Calculated properties

Calculations on Ba2Sr2Se3Te (space group I4/mmm) with TM yield a m_h* (harmonic average over directions) of 0.452 mₑ. With rVV10, we obtain for C4H5N3O2 (space group P1) a m_h* (harmonic average over directions) of 1.477 mₑ. Calculations on tetragonal double perovskite Cs2AgAuCl6 (+2.4% uniaxial strain along [001], other dimensions held) with rSCAN yield a m_h* (harmonic average over directions) of 0.380 mₑ. Calculations on FeNb2S6 (space group Cm) (+1.6% uniaxial strain along [010]) with r2SCAN+rVV10 (remark: doubtful) yield a m_h* (harmonic average over directions) of 2.223 mₑ.